First-principles data

Calculations on Dy2W3O12 (C2/c, no. 15) (300 K) with DFT (r2SCAN) yield a 50% thermal conductivity accumulation frequency of 47 1/cm and a 90% thermal conductivity accumulation frequency of 257 1/cm.
Calculations on holes in MgZrN2 (I41/amd, no. 141) with HSE06 + SOC yield a maximum S²σ/τ at 300 K for abs(S) ≥ 100 μV/K of 9.9 ×10¹⁰ W/(m K² s) and a maximum S²σ/τ at 600 K for abs(S) ≥ 100 μV/K of 33 ×10¹⁰ W/(m K² s).
Calculations on SrGa2P2 (R-3m, no. 166) with DFT (r2SCAN) yield an rms atomic displacement of strontium per Cartesian direction at 0 K of 0.042 Å, an rms atomic displacement of gallium per Cartesian direction at 0 K of 0.043 Å and an rms atomic displacement of phosphorus per Cartesian direction at 0 K of 0.049 Å.
With DFT (r2SCAN), we obtain for high-pressure clinoenstatite (MgSiO3) (C2/c, no. 15) an rms atomic displacement of magnesium per Cartesian direction at 298 K of 0.074 Å, an rms atomic displacement of silicon per Cartesian direction at 298 K of 0.058 Å and an rms atomic displacement of oxygen per Cartesian direction at 298 K of 0.071 Å.